1. Ba2NbZrO6 in P4/mmm, on the lattice of Pb2NbZrO6: PBEsol density of states at the Fermi energy 0.204 states/eV per atom
2. Co3NiSi4 in R3, -3% biaxial strain in the (0001) plane: PET-OMat-S (machine-learned potential) cell volume per atom 11 Å³ per atom
3. TaCoCuAl in Pmm2: r2SCAN ΔHf 0.0 eV/atom
4. ZnGeCl6 in R-3: WC calculated smallest direct gap 1.349 eV